First-principles data

Task: estimate the GGA-PBEsol result for RuCoAl2 in P4/mmm.
Answer: density of states within about 0.2 eV of the Fermi level 0.668 states/eV per atom and mean Fermi velocity 3.897 10⁵ m/s

Task: estimate the GGA-PBEsol result for NiZr8 in I4/mmm.
Answer: density of states within about 0.2 eV of the Fermi level 1.386 states/eV per atom

Task: estimate the MVS result for SiTi5 in Cmmm (under 5 GPa pressure).
Answer: density of states within about 0.2 eV of the Fermi level 0.841 states/eV per atom

Q: What does GGA-PBEsol give for CoFe5Ni3Pt in P4mm ((001)-plane biaxial strain: +1.6%)?
A: The density of states within about 0.2 eV of the Fermi level is 0.903 states/eV per atom, the spin polarisation near the Fermi level is -57.72 %, the largest spin moment on one atom is 2.703 μB, the energy relative to the unstrained cell is 3.934 meV/atom and the mean in-plane stress, positive in tension is 2.811 GPa.

Q: What does MS-B86bl give for C2SiTa6 in P-6?
A: The density of states within about 0.2 eV of the Fermi level is 0.644 states/eV per atom.

Task: estimate the HSE result for AlAuB4 in P6/mmm (under 12 GPa pressure).
Answer: density of states within about 0.2 eV of the Fermi level 0.087 states/eV per atom

Q: What does r²SCAN+SOC give for Pd2Ga in C2/m?
A: The density of states within about 0.2 eV of the Fermi level is 0.278 states/eV per atom.

Q: What does HSE give for Ba2CaO6Tc in I4/m?
A: The density of states within about 0.2 eV of the Fermi level is 0.459 states/eV per atom.